DFT results

Within PET-MAD-S 1.6 (machine-learned potential), AuBGeS<sub>4</sub> [I-4] (fixed AgBGeS<sub>4</sub> cell) is found to have a single-crystal elastic constant C44 of 20.27 GPa, a Voigt-Reuss-Hill Poisson ratio ν<sub>VRH</sub> of 0.344, a polycrystalline P-wave velocity of 4.407 km/s, an aggregate shear-wave velocity V<sub>S</sub> of 2.151 km/s and an elastic Debye temperature θ<sub>D</sub> of 264.8 K.
Within HSE06, Rb<sub>2</sub>Ga<sub>2</sub>As<sub>2</sub>O [C2/m] (fixed Rb<sub>2</sub>In<sub>2</sub>As<sub>2</sub>O cell) is found to have an energy at which optical absorption first reaches 10 per micrometre of 2.119 eV, a reflectivity at 589 nm of 24.13 %, a refractive index at a wavelength of 589 nm of 2.846, an imaginary part of the refractive index at 589 nm of 0.461, a refractive index at a wavelength of 193 nm of 1.744 and an imaginary part of the refractive index at 193 nm of 1.918.
Mn<sub>6</sub>ZnSnN<sub>2</sub> [P4/mmm] (+3% [100] uniaxial strain) was studied in r²SCAN, where its lattice parameter c equals 8.021 Å, its calculated density equals 6.770 g/cm³, its avg. NN distance r<sub>NN</sub> equals 2.175 Å, its d<sub>min</sub>(N–first shell) equals 1.977 Å, its longest N–X distance (X = first-shell neighbor) equals 2.074 Å and its average strain perpendicular to the loading direction equals -0.671 %.
Within r²SCAN, TiNi<sub>4</sub>Zn<sub>2</sub>Ge [Immm] is found to have a ΔE<sub>f</sub> of -0.30 eV per atom.
V<sub>5</sub>IrSi<sub>2</sub> [P-4m2] was studied in LDA (remark: doubtful: it includes the strain energy of another functional's geometry), where its ΔE<sub>f</sub> equals -0.63 eV per atom.
AgGe2Te3 [C2/c] (-2% biaxial strain in the (010) plane) was studied in CHGNet 0.3.0 (machine-learned potential), where its E(ε) − E(0) equals 1.888 meV/atom and its avg. in-plane stress (+ = tension) equals -0.615 GPa.
Within r2SCAN+rVV10, CoCuSn [I4mm] (at 8 GPa) is found to have a mean atomic volume of 13.4 Å³ per atom.
ordered HgSe<sub>0.8</sub>Te<sub>0.2</sub> [P3m1] was studied in HSE06, where its calculated bandgap equals 0.00 eV.
Within SCAN+rVV10, SnSTe [P21/m] is found to have a ΔE<sub>f</sub> of -0.27 eV per atom.
InGaTa2O8 [Cm] was studied in HSE06, where its calculated density equals 6.987 g/cm³, its avg. NN distance r<sub>NN</sub> equals 1.916 Å, its a-axis lattice constant equals 12.93 Å, its lattice constant b equals 3.839 Å, its lattice parameter c equals 6.774 Å and its lattice parameter β (conventional cell) equals 107.5 °.
SnCd<sub>3</sub>STe<sub>3</sub> [P3m1] (+1.6% equibiaxial strain in (11-20)) was studied in Hartree-Fock, where its calculated bandgap equals 5.37 eV.
Within mBEEF, Ba<sub>4</sub>Mo<sub>2</sub>SO<sub>7</sub> [C2/m] (remark: doubtful: it includes the strain energy of another functional's geometry) is found to have a ΔE<sub>f</sub> of -2.40 eV per atom.
Within r²SCAN, Ag4Fe2Sn2Se7S [Pm] is found to have a calculated smallest direct gap of 0.531 eV.
Within vdW-DF, ScCuTe<sub>2</sub> [R-3m] is found to have a mean atomic volume of 26.5 Å³ per atom.
Within PET-OMat-S (machine-learned potential), Ti2Mo5Co [Pmmm] (+3% uniaxial strain along [100]) is found to have an E(ε) − E(0) of 9.316 meV/atom and an applied uniaxial stress (σ > 0 for tension) of 6.397 GPa.
Within AM05, orthorhombic perovskite BaTiO<sub>3</sub> is found to have a hole conductivity effective mass (directional harmonic mean) of 1.171 m_e.
Cu<sub>4</sub>MnSi<sub>2</sub>S<sub>7</sub> [C2] was studied in TASK (remark: doubtful), where its hole conductivity effective mass (directional harmonic mean) equals 0.874 m_e.
Within HSE06, Os<sub>4</sub>IrCoSi<sub>2</sub> [P-4m2] is found to have a density of states within about 0.2 eV of the Fermi energy of 0.461 states/eV per atom.
Within PET-MAD-S 1.6+D3(BJ) (machine-learned potential), InSH [Pm] (remark: doubtful) is found to have a mean atomic volume of 21.7 Å³ per atom.
SnGe<sub>3</sub>Se<sub>3</sub>Te [Pm] (-1.2% equibiaxial strain in (001)) was studied in rev-vdW-DF2, where its calculated smallest direct gap equals 0.534 eV.
NaGeBiTe<sub>3</sub> [P3m1] (+2% strain along [0001], no Poisson relaxation) was studied in SCAN, where its effective mass of electrons equals 0.18 m_e.
Within optB88-vdW, SrHOCl [C2/m] is found to have a calculated bandgap of 4.93 eV.
Within rVV10, C<sub>18</sub>H<sub>4</sub>Cl<sub>4</sub>As<sub>4</sub>S<sub>4</sub> [P-1] is found to have a wavenumber of the lowest-lying optical phonon at the Brillouin zone centre (negative if imaginary) of 30.74 cm⁻¹.
PbTa<sub>2</sub>O<sub>6</sub> [Pmma] was studied in r²SCAN, where its calculated density equals 8.543 g/cm³, its avg. NN distance r<sub>NN</sub> equals 2.029 Å, its a-axis lattice constant equals 10.37 Å, its lattice constant b equals 3.889 Å, its lattice parameter c equals 6.415 Å and its mean Ta-site bond distance (CN = 6) equals 1.986 Å.